Crystal	Symmetry	Case	Functional	Remark	Result
ScPtAg	P4/nmm	neutral V_{Ag}, calculated in a cell of 24 atoms	HSE12s	-	electronic density of states near the Fermi level (within about 0.4 eV) 0.454 states/eV per atom
MnFe4Co	P3m1	(11-20) surface, 3.6 Å film	r²SCAN	doubtful: a missing or small moment may come from starting with too little spin, or none	work function 4.50 eV
Sr₅Pd₂Sn	Fmmm	neutral Sn_{Pd}, 32-atom supercell, referenced to the pure elements	HSE06	doubtful: it includes the strain energy of another functional's geometry	formation enthalpy -0.04 eV
CuSbSe	Pnma	neutral V_{Cu}, calculated in a cell of 24 atoms	r²SCAN	-	mean outward NN displacement Δr around the defect -0.055 angstrom; maximum host-atom displacement Δr_max 0.174 angstrom
Ti₂NbSn	Ama2	(1 1 0) surface, 10.7 Å thick	r2SCAN+D3(BJ)	-	electronic density of states near the Fermi level (within about 0.2 eV) 1.212 states/eV per atom
CsZnAs	C2/m	(010) surface, 4.2 Å film	GGA-PBEsol	-	electron affinity (EA) 3.10 eV
Ru₃GaAl₂	Cmmm	(0 1 0) surface, 19.0 Å thick	r²SCAN	-	nearest-neighbor distance averaged over all atoms 2.576 angstrom; z_max − z_min of the slab's atomic positions 16.87 angstrom; shortest interatomic contact 2.561 angstrom
PbZnSe2	P63mc	sheet, 1 layer	r2SCAN+rVV10	doubtful	ionization potential (IP) 3.32 eV
V₃Al	Cmmm	(0 1 0) surface, 8.5 Å thick	LDA	-	electronic density of states near the Fermi level (within about 0.2 eV) 0.985 states/eV per atom
Ba₂SrTiAl₂O₉	P3̄m1	-	MS2	doubtful: it includes the strain energy of another functional's geometry	mixing enthalpy with respect to P3̄m1 Sr₃TiAl₂O₉ and P3̄m1 Ba₃TiAl₂O₉ 5.204 meV per atom
BaGaAlTe₄	P4/nbm	(1 0 0) surface, 8.4 Å thick	GGA-PBEsol	-	electron affinity (EA) 3.83 eV
TaSi₂C₃	Cmc2₁	(0 1 0) surface, 8.5 Å thick	TASK	-	work function 4.17 eV
Mg₃Y₃RhPd₂	P31m	neutral Mgᵢ, calculated in a cell of 27 atoms	r2SCAN+rVV10	-	electronic density of states near the Fermi level (within about 0.4 eV) 0.636 states/eV per atom
Cr5Rh	P4/mmm	(110) surface, 8.0 Å film	r²SCAN	doubtful: the cells may be in different spin or electronic states, so their differences needn't come from the stated change	magnetic moment 1.89 μ_B/atom
NiAs-type ScTe	P63/mmc	Mn substituting for Sc, 1 in 18	HSE06	doubtful	ΔE_sub 1.30 eV
MgZn₂P₂	P3̄m1	-	r²SCAN	-	ΔHf -0.48 eV atom⁻¹